First-principles data

| Compound | Symmetry | Functional | ν of the strongest IR band [cm-1] | Maximum IR mode intensity [km/mol] | Total infrared intensity [km/mol] | max. polar LO freq. [cm-1] |
|---|---|---|---|---|---|---|
| Rb2PbCl6 (rubidium hexachloroplumbate) | No. 225 | r²SCAN+rVV10 and r²SCAN | 274 | 440 | 825 | 292 |
| Tb3GaO6 | No. 36 | r2SCAN meta-GGA | 317 | 1496 | 7213 | 683 |
| Ba2LaSbO6 | No. 12 | r2SCAN meta-GGA | 574 | 1126 | 8545 | 683 |
| sigma-Ni2P2O7 | P21/c | r²SCAN+U and HSE06 | 1067 | 2092 | 8665 | 1257 |
| KNiIO6 (potassium nickel(IV) periodate) | No. 149 | r2SCAN meta-GGA | 517 | 2349 | 3820 | 721 |
| Ca3AsBr3 | Pm-3m | r²SCAN+rVV10 and r²SCAN | 178 | 1341 | 1806 | 259 |
| Cu4P3Se4 | No. 2 | r2SCAN meta-GGA | 360 | 192 | 762 | 457 |
| MnH2CPO6 | No. 12 | r²SCAN+U and HSE06 | 3125 | 5052 | 12199 | 3262 |
| NaVSe2 | No. 166 | r²SCAN+U and HSE06 | 184 | 1309 | 1516 | 292 |
| BaNd2ZnS5 | I4/mcm | r2SCAN meta-GGA | 135 | 1769 | 4294 | 399 |
| Mg6MnSe8 | No. 225 | r²SCAN and HSE06 | 210 | 3740 | 6019 | 306 |
| Na2Mn3Cl8 | No. 166 | r²SCAN+U and HSE06 | 179 | 933 | 2003 | 285 |
| Sr(OH)2·H2O | No. 26 | r²SCAN+rVV10 and r²SCAN | 2875 | 2401 | 6380 | 3778 |
| ZnBeS2 | P-4m2 | r2SCAN meta-GGA | 474 | 1080 | 1826 | 613 |
| Ba3Sn2O7 | No. 65 | r²SCAN+rVV10 and r²SCAN | 232 | 1298 | 8819 | 768 |
| gaudefroyite (Ca4Mn3O3(BO3)3(CO3)) | - | r²SCAN+U and HSE06 | 1234 | 4531 | 21584 | 1529 |